DFT results

Crystal  Symmetry  System  Functional  Remark  Result
GePb$_2$STe$_2$  P3m1  -  PBEsol  doubtful  orientationally averaged effective hole mass (harmonic average) 0.109 m0
B$_7$InN$_8$  Cmm2  -  rev-vdW-DF2  doubtful  orientationally averaged effective hole mass (harmonic average) 0.697 m0
barium iron hafnium oxide BaFe$_2$HfO$_6$  R3  -3.6% biaxial strain in the (0001) plane, other dimensions held  PBEsol  doubtful  orientationally averaged effective hole mass (harmonic average) 2.499 m0
CdH$_4$MgO$_4$  -  2D slab, +4% biaxial strain in its plane  r2SCAN  doubtful  orientationally averaged effective hole mass (harmonic average) 1.472 m0
Mo$_2$S$_3$Se  -  2D slab, +1.2% uniaxial strain along a shortest lattice vector  GFN1-xTB (tight binding)  -  orientationally averaged effective hole mass (harmonic average) 1.267 m0; strain energy 1.064 meV per atom; uniaxial membrane stress (negative in compression) 0.887 N/m
AlGaAsP  Pmm2  +2.4% biaxial strain in the (010) plane  PBE  -  orientationally averaged effective hole mass (harmonic average) 0.191 m0; strain energy 11.81 meV per atom; half-trace of the in-plane stress tensor (compression negative) 3.540 GPa
Pb$_4$SeTe$_3$  P3m1  -  SCAN  -  orientationally averaged effective hole mass (harmonic average) 0.557 m0
YScInN3  P3m1  -  LDA  doubtful  orientationally averaged effective hole mass (harmonic average) 0.415 m0